Calculated properties

We ran RPA+rSE@PBEsol//r2SCAN+rVV10 on the NH$_{3}$ + bare rutile SnO$_{2}$(110) system (non-dissociative adsorption, θ = 0.78 nm⁻²) (remark: depends on the slab's thickness) and found that its adsorption energy, defined as E(adsorbate/surface) − E(surface) − E(free adsorbate) is -1.76 eV.